With r2SCAN meta-GGA, we obtain for LuSbZr (I4/mmm) (remark: the magnetic order is undecided) a largest atomic magnetic moment of 0.03 Bohr magnetons, a saturation magnetisation μ_0M_s of 0.02 T, an absolute value of the spin polarization at E_F of 11 % and an energy advantage of parallel spin alignment over the best alternative arrangement of 0.0 meV per magnetic atom. Calculations on Ag5CdEu (I-4m2) with r2SCAN meta-GGA yield a largest atomic magnetic moment of 6.86 Bohr magnetons, a saturation magnetisation μ_0M_s of 0.59 T, an absolute value of the spin polarization at E_F of 24 % and an energy advantage of parallel spin alignment over the best alternative arrangement of 6 meV per magnetic atom.